La₃FeO₅ (space group Pmmm, #47) | r2SCAN+U | maximum magnetic moment on an individual atom: 2.85 Bohr magnetons | μ_0M: 0.00 T | magnetic energy difference ΔE = E_other − E_FM (lowest-energy other order): -38 meV per magnetic atom
NiCo₂MnO₆ (space group R3, #146) | r2SCAN+U | maximum magnetic moment on an individual atom: 2.64 Bohr magnetons | μ_0M: 0.00 T | magnetic energy difference ΔE = E_other − E_FM (lowest-energy other order): -26 meV per magnetic atom
MnCo (space group Pm-3m) | DFT (PBE) | maximum magnetic moment on an individual atom: 2.77 Bohr magnetons | μ_0M: 2.02 T | unsigned degree of spin polarisation at E_F: 83 % | magnetic energy difference ΔE = E_other − E_FM (lowest-energy other order): 58 meV per magnetic atom
Eu₆N₃I₂Cl (space group P3̄m1, #164) | DFT (r2SCAN) (remark: the magnetic order is undecided) | maximum magnetic moment on an individual atom: 6.68 Bohr magnetons | μ_0M: 1.73 T | unsigned degree of spin polarisation at E_F: 100 % | magnetic energy difference ΔE = E_other − E_FM (lowest-energy other order): 1 meV per magnetic atom
MnIrSi (space group P6̄2m, #189) | DFT (r2SCAN) | maximum magnetic moment on an individual atom: 3.78 Bohr magnetons | μ_0M: 1.09 T | unsigned degree of spin polarisation at E_F: 38 % | magnetic energy difference ΔE = E_other − E_FM (lowest-energy other order): 74 meV per magnetic atom [expt.: MnIrSi (Pnma): ordered moment = 3.8 μB (for Mn, non-collinear cycloidal magnetic structure, neutron scattering)]
TlMoCl₆ (space group R3̄m, #166) | r2SCAN+U+rVV10 (remark: the magnetic order is undecided) | maximum magnetic moment on an individual atom: 0.79 Bohr magnetons | μ_0M: 0.06 T | magnetic energy difference ΔE = E_other − E_FM (lowest-energy other order): 1 meV per magnetic atom
Rb₂LiCoF₆ (space group P6₃mc, #186) | r2SCAN+U (remark: the magnetic order is undecided) | maximum magnetic moment on an individual atom: 3.13 Bohr magnetons | μ_0M: 0.00 T | magnetic energy difference ΔE = E_other − E_FM (lowest-energy other order): 0.0 meV per magnetic atom
Li₂FeO₃ (space group C2, #5) | r2SCAN+U | maximum magnetic moment on an individual atom: 3.95 Bohr magnetons | μ_0M: 0.00 T | magnetic energy difference ΔE = E_other − E_FM (lowest-energy other order): -7 meV per magnetic atom